DFT results

Task: estimate the RPBE result for a single iron adatom at an A-type step, with its square microfacet, on Pt(111).
Answer: ΔE(terrace → step foot) -0.906 eV

Q: What does r2SCAN+rVV10 give for an individual Sn adatom at the Cu(111) B-step with triangular microfacets?
A: The ΔE(terrace → step foot) is -0.739 eV.